Simulation summary

Hg2Zn2Se3Te (R3m) by DFT-PBEsol -> average volume per atom 27.0 Å3/atom
Ga2Al2N3P (P3m1), +2.4% uniaxial strain along [1-100] by DFT-r2SCAN -> average volume per atom 13.0 Å3/atom
hexagonal YNi3Zn2 (No. 191) by HISS -> average volume per atom 14.5 Å3/atom
orthorhombic Mg2Pd2Al (No. 71) by EAM (force field) (remark: doubtful: it relaxed to a cell whose proportions differ from the given one's by over 8%) -> average volume per atom 19.2 Å3/atom